DFT results

ordered Ge0.25Si0.75O2 (P2/m, #10) was studied in PBE, where its electron effective mass m* equals 0.43 m_0.
NbP (I4_1md, #109) (-3% biaxial strain parallel to (110), zero out-of-plane strain) was studied in PBEsol, where its strain-induced change in total energy equals 48.84 meV per atom and its mean biaxial stress (tension positive) equals -17.67 GPa.
ordered Na0.5Li0.5Ta0.5Nb0.5O3 (R3, #146) ((11-20) in-plane biaxial strain of +1.5%) was studied in revPBE, where its strain-induced change in total energy equals 3.069 meV per atom and its mean biaxial stress (tension positive) equals 2.584 GPa.
Within PBE+D3(BJ), Y2Bi2Se3Te3 (Cm) (-4.5% biaxial strain in the (100) plane, other dimensions held) is found to have an electron effective mass m* of 0.53 m_0.
Within PET-OMat-S (machine-learned potential), VPtNi2Si4 (Pm) is found to have a bulk modulus B0 of 158 GPa.
Within GW (G₀W₀@PBEsol), ScGe2SbS5 (P3m1) is found to have a calculated bandgap of 1.00 eV.
Within PBEsol, VW (Cmmm, #65) is found to have a longest W bond length in the first coordination shell of 2.684 Å.
Within PBEsol, ordered W0.5Mo0.5Al5 (P312, #149) (+1.12% [11-20]/[1-100] shear strain) is found to have an average nearest-neighbor distance of 2.737 Å, a distance from aluminum to the closest atom in its first coordination shell of 2.730 Å and a longest Al bond length in the first coordination shell of 2.880 Å.
Within PBE, rock-salt HfN ((001) in-plane biaxial strain of -2.4%) is found to have a DOS within ~0.2 eV of EF of 0.287 states/eV per atom and an average electron speed at the Fermi level of 11.18 10⁵ m/s.
Ge8SSe4Te3 (Pm) was studied in r2SCAN+rVV10, where its formation enthalpy equals -0.13 eV atom⁻¹.
Ge2Mo3C3Sn2 (P3m1, #156) was studied in vdW-DF-C09, where its volume equals 17.6 A^3/atom.
Within WC, B1 YS is found to have a DOS within ~0.2 eV of EF of 0.465 states/eV per atom, an average electron speed at the Fermi level of 8.594 10⁵ m/s, a direction-averaged Drude plasma frequency of 6.737 eV and a (ρλ)_avg over directions of 10.00 10⁻¹⁶ Ω m².